Bi1 In2 O8 Sb1 (Cmmm) was studied in r2SCAN, where its heat of formation equals -1.50 eV/atom.